First-principles data

r²SCAN run on YCu4 [I4/mmm], (0 0 1)-oriented surface, 6.7 Å thin film finished: density of electronic states g(E) within roughly 0.2 eV on either side of the Fermi level = 0.410 states/eV per atom
MVS run on MgLaPd2Al [P4/nmm], (1 0 0)-oriented surface, 6.4 Å thin film finished: density of electronic states g(E) within roughly 0.2 eV on either side of the Fermi level = 0.625 states/eV per atom
LDA run on V2RhC [P63/mmc] finished: density of electronic states g(E) within roughly 0.2 eV on either side of the Fermi level = 0.802 states/eV per atom
r²SCAN+SOC run on MgTi2Nb [P4/mmm] finished: density of electronic states g(E) within roughly 0.2 eV on either side of the Fermi level = 1.232 states/eV per atom, average electron speed at the Fermi level = 2.647 10⁵ m/s
mBEEF run on CaNiSi2 [Cmcm], (0 0 1)-oriented surface, 3.9 Å thin film finished: density of electronic states g(E) within roughly 0.2 eV on either side of the Fermi level = 0.574 states/eV per atom
rev-vdW-DF2 run on VCr5 [Cmmm] finished: density of electronic states g(E) within roughly 0.2 eV on either side of the Fermi level = 0.593 states/eV per atom
PBEsol run on YPt2GaGe [P4/nmm], (1 0 0)-oriented surface, 4.1 Å thin film finished: density of electronic states g(E) within roughly 0.2 eV on either side of the Fermi level = 0.516 states/eV per atom
r²SCAN+D3(BJ) run on CaY2O2 [I4/mmm], (100) surface, 9.7 Å film (remark: doubtful) finished: density of electronic states g(E) within roughly 0.2 eV on either side of the Fermi level = 0.592 states/eV per atom
HSE06 run on CaScPt2Ga2 [P-3m1], (11-20)-oriented surface, 6.6 Å thin film finished: density of electronic states g(E) within roughly 0.2 eV on either side of the Fermi level = 0.719 states/eV per atom
PBEsol run on Heusler ScPd2In [Fm-3m], (110) surface, 4.6 Å film finished: density of electronic states g(E) within roughly 0.2 eV on either side of the Fermi level = 0.577 states/eV per atom
PBEsol run on LaPdCuSn2 [P2_1/m] finished: density of electronic states g(E) within roughly 0.2 eV on either side of the Fermi level = 0.466 states/eV per atom, G_Hill = 29.45 GPa, aggregate Young's modulus Y (VRH) = 80.07 GPa, Poisson's ratio (Voigt–Reuss–Hill average) = 0.360, longitudinal wave velocity of the polycrystalline aggregate = 3.991 km/s, aggregate shear-wave velocity VS = 1.869 km/s
HSE06 run on ordered MoP1.5As0.5 [Cm], (0 1 0)-oriented surface, 6.3 Å thin film finished: density of electronic states g(E) within roughly 0.2 eV on either side of the Fermi level = 0.543 states/eV per atom
HSE06 run on Co2AlSi [Fm-3m], (1 1 0)-oriented surface, 3.9 Å thin film finished: density of electronic states g(E) within roughly 0.2 eV on either side of the Fermi level = 0.195 states/eV per atom, near-EF spin polarization = 29.61 %, maximum site-projected spin moment = 1.534 Bohr magnetons
HSE06 run on Ba2Sr8Mg [C2/m], (110) surface, 12.1 Å film finished: density of electronic states g(E) within roughly 0.2 eV on either side of the Fermi level = 1.227 states/eV per atom
vdW-DF3-opt1 run on CaInF6 [Fm-3m], (001) surface, 4.3 Å film finished: density of electronic states g(E) within roughly 0.2 eV on either side of the Fermi level = 2.543 states/eV per atom
PBEsol run on BaCu2Ga5 [Immm], (0 1 0)-oriented surface, 10.6 Å thin film finished: density of electronic states g(E) within roughly 0.2 eV on either side of the Fermi level = 0.329 states/eV per atom
PBEsol run on NaMoF6 [Fm-3m], (0 0 1)-oriented surface, 12.5 Å thin film finished: density of electronic states g(E) within roughly 0.2 eV on either side of the Fermi level = 0.932 states/eV per atom, near-EF spin polarization = 99.95 %, maximum site-projected spin moment = 0.893 Bohr magnetons
HSE06 run on In2AlPAs2 [P-3m1] finished: density of electronic states g(E) within roughly 0.2 eV on either side of the Fermi level = 0.402 states/eV per atom
LDA run on HfCuSi2, (100) film, about 7 Å thick, with Au for the outermost Cu finished: density of electronic states g(E) within roughly 0.2 eV on either side of the Fermi level = 0.553 states/eV per atom
LDA run on Ag2Sn, (100) film, about 7 Å thick, with In for the outermost Sn (remark: doubtful) finished: density of electronic states g(E) within roughly 0.2 eV on either side of the Fermi level = 0.425 states/eV per atom
r²SCAN+SOC run on Zr2NbCN2 [P-3m1], (11-20) surface, 9.6 Å film finished: density of electronic states g(E) within roughly 0.2 eV on either side of the Fermi level = 0.320 states/eV per atom
LDA run on CoCu8 [I4/mmm], (110) surface, 10.6 Å film finished: density of electronic states g(E) within roughly 0.2 eV on either side of the Fermi level = 0.751 states/eV per atom, near-EF spin polarization = -52.84 %, maximum site-projected spin moment = 1.102 Bohr magnetons
r²SCAN run on ZrNb2CrC4 [R3m], (11-20) surface, 7.9 Å film (remark: doubtful) finished: density of electronic states g(E) within roughly 0.2 eV on either side of the Fermi level = 0.289 states/eV per atom, near-EF spin polarization = -4.59 %, maximum site-projected spin moment = 2.096 Bohr magnetons
r²SCAN+SOC run on TiRu4Ge3 [I4/mmm], (100) surface, 10.6 Å film (remark: doubtful) finished: density of electronic states g(E) within roughly 0.2 eV on either side of the Fermi level = 0.466 states/eV per atom